DFT results

Calculations on trigonal ordered AlP0.5As0.5 [P3m1, No. 156] (-1.6% uniaxial strain along [0001]) with PBEsol yield an average Poisson strain of 0.344 %. Calculations on 21R-SiC (-0.75% uniaxial strain along [0001]) with PBEsol yield an average Poisson strain of 0.074 %. Calculations on β-Sn3N4 [P63/m, No. 176] (+3% uniaxial strain along [0001]) with PBE yield an average Poisson strain of -0.805 %. With PBEsol, we obtain for trigonal ordered Cd0.8Hg0.2S [P3m1, No. 156] (+1.6% uniaxial strain along [0001]) an average Poisson strain of -0.514 %. Calculations on WMoC [P3m1] (-3% uniaxial strain along [1-100]) with PBEsol yield an average Poisson strain of 0.795 %. Calculations on tetragonal InS [I4/mcm, No. 140] (+2.25% uniaxial strain along [110]) with r²SCAN yield an average Poisson strain of -0.589 %. With r²SCAN, we obtain for tetragonal NaGe5 [P-421m, No. 113] (-2% uniaxial strain along [110]) an average Poisson strain of 0.340 %. Calculations on MgSnO3 [R32] (+2.4% uniaxial strain along [11-20]) with PBEsol yield an average Poisson strain of -0.663 %.